Calculated properties

tetragonal Cs$_2$FI (No. 127), (100) surface plane, 13.1 Å thick by PBEsol -> calculated bandgap 2.65 eV
hexagonal trisodium antimonide (No. 194), (0001) surface plane, 4.8 Å thick by r2SCAN -> calculated bandgap 1.00 eV; vs measured: Na3Sb (hexagonal, P63/mmc): band gap = 1.1 eV (n-type photocathode)
monoclinic SnHf$_2$SiO$_8$ (No. 3) by HSE06@PBE -> calculated bandgap 5.42 eV
hexagonal Sc$_2$Al (No. 194) by rev-vdW-DF2 -> calculated bandgap 0.00 eV